First-principles data

According to LAK on r2SCAN geometries, an O atom (bonded to 2 In and 1 Zn; 3.36 Å from the defect) at an O vacancy (charge 0; the missing O was bonded to 1 In, 1 Ga and 2 Zn; nearest metals Zn at 1.8 Å, Ga at 1.9 Å, In at 2.0 Å, Zn at 2.5 Å and Zn at 3.7 Å) in amorphous InGaZnO4 quenched at 270 K/ps (remark: such values missed their lab check; a learned potential made the glass) has a ¹⁷O QCC (C_Q) of 4.98 MHz.